Calculated properties

Compound	Space group	System	Functional	Remark	Electron band mass [mₑ]
SnPtS4	C2/m	-	rev-vdW-DF2	-	0.42
ClIK2	No. 166	-	LDA	-	0.36
K4Cl2IBr	P2/m	1 + 1 superlattice	r2SCAN	-	0.39
H2KNaO2	No. 6	-	PBE	-	0.51
I6KPb2Tl	No. 38	(1+1) SL	r2SCAN	-	0.43
Ag2AsK4P	No. 12	(2+2) SL	r2SCAN	-	0.41
tungsten disulfide (WS2)	No. 194	-	LDA	-	0.47
WMoSe2S2	P-6m2	2 + 2 superlattice	GFN1-xTB (tight binding)	doubtful: it relaxed to a cell whose proportions differ from the given one's by over 8%	0.83